Computed values

Calculations on Rb substituting for Ba in BaHOI [Pnma] (1 in 8) with r²SCAN+D3(BJ)-ATM yield a calculated largest eigenvalue gap in the neighborhood of the Fermi level of 4.698 eV and a calculated occupied-unoccupied gap of 0.000 eV.
Calculations on As substituting for Sb in Ti10Al3Sb3 [P-62m] (1 in 6) with DFT-HSE06 yield a substitutional energy of -1.04 eV.
Calculations on the (101) facet of ReCr<sub>2</sub>O<sub>6</sub> [P4<sub>2</sub>/mnm] (8.0 Å slab) with DFT-HSE06 yield a conduction band minimum below the vacuum level of 3.76 eV.
With DFT-r2SCAN, we obtain for Al<sub>Zr</sub> in AlB2-type ZrB<sub>2</sub> (1-in-8 replacement) a N(E) within ~0.4 eV of E<sub>F</sub> of 0.098 states/eV per atom.
Calculations on As<sub>P</sub> (site 1 of 2) in Al<sub>3</sub>P<sub>2</sub>Sb [P3m1] (1-in-18 replacement) with DFT-r2SCAN yield a substitutional energy of 0.13 eV.
With DFT-r2SCAN, we obtain for the (11-20) facet of In<sub>3</sub>GaAsSb<sub>3</sub> [R3m] (11.2 Å slab) a surface energy per unit area of 0.46 J/m².
With DFT-PBEsol, we obtain for Ti<sub>4</sub>Si<sub>5</sub>Ge<sub>3</sub> [Cm] (remark: doubtful: the average over energy may be far from the value at the Fermi level itself, and can even change the other way) a N(E) within ~0.4 eV of E<sub>F</sub> of 0.307 states/eV per atom.
Calculations on LiSbS [P2<sub>1</sub>/m] with PET-OMAD-S (machine-learned potential) (remark: without LO-TO splitting) yield a highest phonon wavenumber at q = 0 (without LO–TO splitting) of 397 1/cm.
Calculations on the (11-20) facet of Zr<sub>2</sub>GaN [R3m] (8.1 Å slab) with DFT-HSE06 yield a N(E) within ~0.2 eV of E<sub>F</sub> of 0.461 states/eV per atom.
With AM05, we obtain for In<sub>Pd</sub> in MgPt<sub>5</sub>Pd<sub>2</sub> [C2/m] (1-in-8 replacement) a N(E) within ~0.4 eV of E<sub>F</sub> of 0.888 states/eV per atom.
With HSE12, we obtain for the (001) facet of TiTaMo<sub>2</sub> [Cmcm] (6.7 Å slab) an electron work function of 4.86 eV.
With MACE-MPA-0 (machine-learned potential), we obtain for Zn<sub>Ge</sub> (4-fold site) in Ge<sub>3</sub>N<sub>4</sub> [I4<sub>1</sub>/amd] (1-in-12 replacement) a substitutional energy of 0.44 eV.